Simulation summary

[LAK on r²SCAN geometries] low-density amorphous structure of InGaZnO₄ at 4.75 grams per cubic centimetre, O atom (bonded to 1 In and 2 Ga; 3.49 Å from the defect) at interstitial H (charge +1; as a hydroxyl; nearest metals Ga at 2.6 Å, In at 2.8 Å, Ga at 2.9 Å, Zn at 3.0 Å and Zn at 3.4 Å) (remark: such values missed their lab check; a learned potential made the glass): oxygen-17 quadrupolar coupling C_Q = 4.56 MHz